DFT results

## Cu3PSe4 in #121, Sn at the P position, 1 in every 5 substituted
DFT (PBEsol) results
substitution energy E_sub: -0.90 eV

## Hf2TiNi4Si4 in Immm, Ag substituting for Ni, 1 in 12
optB88-vdW results
remark: doubtful: it includes the strain energy of another functional's geometry
substitution energy E_sub: 2.24 eV

## Fe3Al in #225, Ag at the Fe position (next to 8 Fe), 1 in every 24 substituted
AM05 results
remark: doubtful: it includes the strain energy of another functional's geometry
substitution energy E_sub: 1.66 eV

## Fe3Ni4Al in #12, Cu at the Al position, 1 in every 4 substituted
DFT (PBEsol) results
substitution energy E_sub: 1.31 eV

## Mg3Ir3ZnGa2 in #189, Ag at the Ir position, 1 in every 9 substituted
rMS-RPBEl results
remark: doubtful: it includes the strain energy of another functional's geometry
substitution energy E_sub: 0.75 eV

## TaSn2SSe5 in #156, Ga at the Sn position (next to 6 Se), 1 in every 8 substituted
HSE06+D3(BJ) results
remark: doubtful: it includes the strain energy of another functional's geometry
substitution energy E_sub: 0.12 eV

## Hg2Mo2O7 in #13, Nb at the Mo position, 1 in every 8 substituted
DFT (PBEsol) results
remark: doubtful: this method may have relaxed the cell to another structure than the given one
substitution energy E_sub: -0.47 eV

## Hf2Pt9Zn in #123, Cu at the Pt position (site 2 of 4), 1 in every 18 substituted
r2SCAN meta-GGA results
substitution energy E_sub: 0.72 eV

## MoPt2Si3 in Pmc21, Ir substituting for Pt (10-fold site), 1 in 8
r2SCAN+SOC results
substitution energy E_sub: -0.07 eV

## Sc3Cu3SiGe2 in #157, Zn at the Cu position, 1 in every 9 substituted
HSE06 hybrid DFT results
substitution energy E_sub: 0.32 eV

## In7AlP4As4 in Cm, Sb substituting for P (site 2 of 4), 1 in 12
vdW-DF3-opt1 results
remark: doubtful: it includes the strain energy of another functional's geometry
substitution energy E_sub: 0.48 eV

## BeCd3Se4 in #215, Tl at the Cd position, 1 in every 12 substituted
HSE06 hybrid DFT results
substitution energy E_sub: 1.68 eV

## Ru2B3 in #194, Cr at the Ru position, 1 in every 16 substituted
r2SCAN+rVV10 results
substitution energy E_sub: 0.38 eV

## IrPd7 in #225, Li at the Ir position, 1 in every 4 substituted
DFT (PBEsol) results
substitution energy E_sub: -1.00 eV

## Mg15Y in P-6m2, Pb substituting for Mg (site 1 of 5), 1 in 45
HSE06 hybrid DFT results
substitution energy E_sub: -0.18 eV

## pyrochlore La2Sn2O7, H at the O position (next to 4 La), 1 in every 28 substituted
DFT (PBEsol) results
remark: doubtful
substitution energy E_sub: 5.98 eV